We ran PBEsol on the (11-20) surface of HoCd2 in P6/mmm (4.9 Å film) and found that its net magnetization is 1.2 μ_B/atom.
We ran HISS+SOC on Al3 Au2 Sc3 Zn1 in Cm and found that its electronic DOS in a window of about ±0.4 eV centered on the Fermi energy is 0.357 states/eV per atom.
When a (11-20)-oriented surface of As4 Ga4 In1 N1 in R3m (3.9 Å film) is calculated with HISS, the CBM depth below vacuum is 3.3 eV.
When a (101)-oriented surface of Al4 Ge1 Pt1 in P4/mmm (6.9 Å film) is calculated with HSE06, the calculated electronic band gap is 0.0 eV.